rev-vdW-DF2 run on Co3Pd2Ge2Si3 (Cmmm), at 4 GPa finished: density of states N(E) averaged over approximately EF ± 0.2 eV = 0.529 states/eV per atom
TASK run on Cd6 S3 Se2 Te1 (P3m1) finished: electron band mass = 0.18 m_e
PBE run on C4 Mo3 Ta1 (Pm-3m) finished: mass density = 10.09 g/cc, average nearest-neighbor distance = 2.199 Å, unit-cell parameter a = 4.398 Å, avg. NN distance at the Mo site (6 neighbors) = 2.199 Å
HSE06 run on Mg1 O1 (Fm-3m) finished: theoretical band gap Eg = 6.47 eV; vs measured: band gap = 7.77 eV (rocksalt, 300 K)
PBEsol run on Mo1 S2 Te2 W1, freestanding sheet finished: average nearest-neighbor distance = 2.501 Å, geometric thickness (center to center of the outermost atoms) = 3.379 Å, unit-cell parameter a = 3.313 Å, lattice parameter b = 5.740 Å, avg. NN distance at the W site (3 neighbors) = 2.408 Å
PET-OMat-S (machine-learned potential) run on Fe2 Ni3 Pt3 (Pmm2), biaxially strained by +1.6% in the (001) plane finished: strain energy = 6.697 meV atom⁻¹, mean in-plane stress (negative in compression) = 5.127 GPa
PBEsol run on Ge1 Hf1 O7 Y2 (Cm), +1.6% strain along [010], no Poisson relaxation finished: average nearest-neighbor distance = 1.914 Å, min. Ge–1NN distance = 1.750 Å, maximum distance from Ge to its first-shell neighbors = 1.806 Å
TPSS run on Al2Mo (P4/mmm) finished: density of states N(E) averaged over approximately EF ± 0.4 eV = 0.448 states/eV per atom